crystal & symmetry & system & functional & result & measured \\
\hline
Cr2Pd9Sb & P4/mmm & - & MS-PBEl & density of states within about 0.4 eV of the Fermi level 0.909 states/eV per atom; spin polarisation near the Fermi level 41.92 %; largest spin moment on one atom 3.286 μB & - \\
W2MoGe2Si4 & I4mm & neutral Mo vacancy, 36-atom cell & HSE06 & density of states within about 0.4 eV of the Fermi level 0.123 states/eV per atom & - \\
La5Ag3 & P4/mmm & - & PBEsol & density of states within about 0.4 eV of the Fermi level 1.141 states/eV per atom & - \\
Au$_{2}$CaGe$_{2}$ & I4/mmm & - & r²SCAN+SOC & density of states within about 0.4 eV of the Fermi level 0.300 states/eV per atom & - \\
C$_{2}$GaHf$_{3}$ & P6$_{3}$/mmc & neutral $\mathrm{Ga_{C}}$, cell size N$_{atoms}$ = 36 & HSE06 & density of states within about 0.4 eV of the Fermi level 0.235 states/eV per atom & - \\
Al$_{3}$Hf$_{2}$W & R$\bar{3}$m & $\mathrm{Si_{Al}}$, 1 in every 12 substituted & r²SCAN+D3(BJ) & density of states within about 0.4 eV of the Fermi level 0.543 states/eV per atom & - \\
Co$_{3}$In$_{2}$Ni$_{3}$ & Fmmm & - & r2SCAN & density of states within about 0.4 eV of the Fermi level 0.782 states/eV per atom; spin polarisation near the Fermi level -58.32 %; largest spin moment on one atom 1.762 μB & - \\
L11 CuPt & R$\bar{3}$m & - & r²SCAN+rVV10 & density of states within about 0.4 eV of the Fermi level 0.490 states/eV per atom & - \\
FeIr$_{3}$ & Pm$\bar{3}$m & - & r2SCAN & density of states within about 0.4 eV of the Fermi level 0.869 states/eV per atom; spin polarisation near the Fermi level 21.93 %; largest spin moment on one atom 3.245 μB & - \\
Ga$_{4}$InPSb$_{4}$ & R3m & neutral $\mathrm{P_{Sb}}$ (site 3 of 4), cell size N$_{atoms}$ = 30 & r2SCAN & density of states within about 0.4 eV of the Fermi level 0.053 states/eV per atom & - \\
CP$_{3}$Se$_{3}$Y$_{8}$ & R$\bar{3}$m & $\mathrm{Lu_{Y}}$ (6-fold site), 1 in every 16 substituted & PBEsol & density of states within about 0.4 eV of the Fermi level 0.485 states/eV per atom & - \\
CuIn2Te4 & P-42m & - & mBEEF & density of states within about 0.4 eV of the Fermi level 0.622 states/eV per atom & - \\
Pt2S2SeTe & P3m1 & As substituting for Te (site 2 of 2), 1 in 6 & r²SCAN+rVV10 & density of states within about 0.4 eV of the Fermi level 0.175 states/eV per atom & - \\
scandium monogermanide & P2$_{1}$/m & - & SOGGA & density of states within about 0.4 eV of the Fermi level 0.501 states/eV per atom & - \\
Ag$_{5}$Au$_{4}$In$_{4}$Ni$_{3}$ & P$\bar{4}$3m & - & HSE06 & density of states within about 0.4 eV of the Fermi level 0.286 states/eV per atom & - \\
CoPt$_{3}$ & Pm$\bar{3}$m & - & HSE06 & density of states within about 0.4 eV of the Fermi level 0.559 states/eV per atom; spin polarisation near the Fermi level -2.38 %; largest spin moment on one atom 2.485 μB & ordered moment = 1.64 μB (Cu3Au type, for Co, atomically ordered) \\
AgAuCu$_{2}$Pt$_{3}$ & P1 & - & HISS & density of states within about 0.4 eV of the Fermi level 0.320 states/eV per atom & - \\
hexagonal Sb2Te & P-3m1 & Ag substituting for Sb (site 3 of 3), 4.17% Ag & r²SCAN+rVV10 & density of states within about 0.4 eV of the Fermi level 0.246 states/eV per atom & - \\
Hf$_{3}$N$_{7}$Zr$_{4}$ & C2/m & - & HSE12 & density of states within about 0.4 eV of the Fermi level 0.264 states/eV per atom & - \\
Al$_{4}$Co$_{2}$CuNi & Pmm2 & $\mathrm{Mn_{Co}}$ (site 2 of 2), 1 in every 8 substituted & r²SCAN+SOC & density of states within about 0.4 eV of the Fermi level 0.416 states/eV per atom & - \\
Zr2ZnGa3 & R-3m & Y substituting for Zr, 1 in 8 & PBEsol & density of states within about 0.4 eV of the Fermi level 0.482 states/eV per atom & - \\
LaCoC2 & Amm2 & Rh substituting for Co, 1 in 8 & r2SCAN & density of states within about 0.4 eV of the Fermi level 0.382 states/eV per atom & - \\
MgNZr$_{3}$ & Pmmm & - & rev-vdW-DF2 & density of states within about 0.4 eV of the Fermi level 0.638 states/eV per atom & - \\
IrSn & Cmcm & - & vdW-DF-C09 & density of states within about 0.4 eV of the Fermi level 0.438 states/eV per atom & - \\